Within PET-MAD-S 1.6 (machine-learned potential), pyrite-type palladium diselenide (under biaxial strain of +0.8% in the (111) plane) is found to have an energy relative to the unstrained cell of 0.843 meV/atom and a mean in-plane stress, positive in tension of 0.823 GPa. Within PBE+D3(BJ), SnSSe in C2/m (+1% uniaxial strain along [010], other dimensions held) is found to have an energy relative to the unstrained cell of 0.822 meV/atom and a uniaxial stress, positive in tension of 1.077 GPa. Al2NP in P3m1 (under biaxial strain of -1.5% in the (10-10) plane) was studied in optB86b-vdW, where its energy relative to the unstrained cell equals 5.337 meV/atom and its mean in-plane stress, positive in tension equals -3.772 GPa. Within PET-OMAD-S (machine-learned potential), w-boron nitride in P6_3mc (under biaxial strain of +1.2% in the (0001) plane) is found to have an energy relative to the unstrained cell of 5.338 meV/atom and a mean in-plane stress, positive in tension of 11.79 GPa. Within DFT (PBEsol), Mg4ZrTiO8 (magnesium zirconium titanium oxide) in C2/m (uniaxial [001] strain of +1.5%) is found to have an energy relative to the unstrained cell of 1.868 meV/atom and a uniaxial stress, positive in tension of 3.701 GPa. K2Te in Fm-3m (+6.75% shear strain between [001] and [110]) was studied in PET-MAD-S 1.6+D3(BJ) (machine-learned potential), where its energy relative to the unstrained cell equals 3.982 meV/atom and its shear stress equals 0.443 GPa. Ge3N8Si3 in Pm (under biaxial strain of +1% in the (010) plane) was studied in PET-OMat-S (machine-learned potential), where its energy relative to the unstrained cell equals 3.182 meV/atom and its mean in-plane stress, positive in tension equals 4.384 GPa. spinel magnesium orthosilicate (uniaxial [001] strain of +2%, laterally clamped) was studied in PET-OMAD-S+D3(BJ) (machine-learned potential), where its energy relative to the unstrained cell equals 3.651 meV/atom and its uniaxial stress, positive in tension equals 6.123 GPa. A freestanding sheet of TiSnS4 (titanium tin sulfide) (biaxial in-plane strain ε = +1.2%) was studied in PET-MAD-S 1.6 (machine-learned potential), where its energy relative to the unstrained cell equals 2.964 meV/atom and its mean in-plane stress, positive in tension equals 1.056 N/m. Within MACE-MPA-0 (machine-learned potential), a freestanding sheet of WS2 (tungsten disulfide) (uniaxial ε = +3% along the shortest lattice translation) is found to have an energy relative to the unstrained cell of 10.62 meV/atom and a uniaxial stress, positive in tension of 3.706 N/m. HfZr3O8 (hafnium zirconium oxide) in P-4m2 (uniaxial [110] strain of +2%, laterally clamped) was studied in PET-MAD-S 1.6+D3(BJ) (machine-learned potential), where its energy relative to the unstrained cell equals 6.514 meV/atom and its uniaxial stress, positive in tension equals 9.187 GPa. intermetallic Cu2NiSn in Cmcm (under biaxial strain of +0.5% in the (001) plane) was studied in PET-OMat-S (machine-learned potential), where its energy relative to the unstrained cell equals 0.359 meV/atom and its mean in-plane stress, positive in tension equals 0.816 GPa. Within DFT-LDA, GeO2 (germania) in I-4m2 (under biaxial strain of +2% in the (100) plane) is found to have an energy relative to the unstrained cell of 1.760 meV/atom and a mean in-plane stress, positive in tension of 0.846 GPa. Within MACE-MPA-0 (machine-learned potential), NbWSi4 (niobium tungsten silicide) in P2_1/m (under biaxial strain of -1.2% in the (001) plane) is found to have an energy relative to the unstrained cell of 7.150 meV/atom and a mean in-plane stress, positive in tension of -6.999 GPa. Within GFN1-xTB (tight binding), SnSi3 (tin silicide) in P-4m2 (uniaxial [110] strain of +0.75%) is found to have an energy relative to the unstrained cell of 0.288 meV/atom and a uniaxial stress, positive in tension of 0.491 GPa. Within PET-OMAD-S+D3(BJ) (machine-learned potential), Mg2N4SiSn in I-4 (ε_biax = +3% in the (001) plane, all other strains zero) is found to have an energy relative to the unstrained cell of 20.88 meV/atom and a mean in-plane stress, positive in tension of 8.742 GPa. cristobalite-type boron arsenate (ε_biax = +3% in the (110) plane, all other strains zero) was studied in DFT-LDA, where its energy relative to the unstrained cell equals 9.338 meV/atom and its mean in-plane stress, positive in tension equals 4.287 GPa. Within PET-OMAD-S+D3(BJ) (machine-learned potential), AlB2GaN4 in Cm (under biaxial strain of -2.4% in the (001) plane) is found to have an energy relative to the unstrained cell of 16.46 meV/atom and a mean in-plane stress, positive in tension of -14.08 GPa. Al4In2N5P in P3m1 (under biaxial strain of +1% in the (0001) plane) was studied in PET-MAD-S 1.6 (machine-learned potential), where its energy relative to the unstrained cell equals 2.277 meV/atom and its mean in-plane stress, positive in tension equals 2.681 GPa. HfTi2NbN4 (hafnium titanium niobium nitride) in P4mm (ε_biax = +1.5% in the (100) plane, all other strains zero) was studied in PET-MAD-S 1.6 (machine-learned potential), where its energy relative to the unstrained cell equals 7.540 meV/atom and its mean in-plane stress, positive in tension equals 7.434 GPa. Al2As3In4N3 in Pmm2 (under biaxial strain of -1% in the (001) plane) was studied in MACE-MPA-0 (machine-learned potential) (remark: doubtful: it relaxed to a cell whose proportions differ from the given one's by over 8%), where its energy relative to the unstrained cell equals 0.631 meV/atom and its mean in-plane stress, positive in tension equals -0.525 GPa. Within PBE+D3(BJ), cubic perovskite CsF3Hg (under biaxial strain of +1% in the (001) plane) is found to have an energy relative to the unstrained cell of 1.484 meV/atom and a mean in-plane stress, positive in tension of 1.174 GPa. Within PET-OMat-S (machine-learned potential), FeCo3Ni3Ge in P4mm (-3.6% uniaxial strain along [100]) is found to have an energy relative to the unstrained cell of 5.374 meV/atom and a uniaxial stress, positive in tension of -3.984 GPa. AsGe2SbTe5 in P3m1 (under biaxial strain of +0.5% in the (0001) plane) was studied in rev-vdW-DF2, where its energy relative to the unstrained cell equals 0.359 meV/atom and its mean in-plane stress, positive in tension equals 0.411 GPa.